## magnesium tantalum tungsten oxide Mg2TaWO6 in R3, rhombohedral
r2SCAN+U results
absolute value of the spin moment μS at the W site (SOC included): 1.45 μB